Task: estimate the PBEsol0 result for CdVBiO$_6$ (space group No. 2).
Answer: calculated energy band gap 2.88 eV

Task: estimate the LDA result for Pt$_7$NiGe$_2$Si$_6$ (space group No. 6) (+1.6% axial strain in the [100] direction).
Answer: calculated energy band gap 0.00 eV

Task: estimate the HSE06 result for CuIn$_2$SnO$_6$ (space group No. 187) (pressurized to 20 GPa).
Answer: calculated energy band gap 0.00 eV

Q: What does SCAN give for NiCu$_3$As$_2$ (space group No. 115)?
A: The calculated energy band gap is 0.00 eV.